DFT results

crystal, symmetry, functional, energy above the hull (EAH) [meV/atom], cohesion energy [eV per atom], mass density [g cm⁻³]
ordered LiGa₀.₅Al₀.₅Se₂, #82, r²SCAN, 1, 3.62, 3.80